With hybrid DFT (HSE06), we obtain for Nb3Cr (P63/mmc) a formation energy per atom of 0.38 eV/atom.

Calculations on Pd2AgCu3 (Fddd) with MACE-MPA-0 (machine-learned potential) yield a formation energy per atom of -0.06 eV/atom.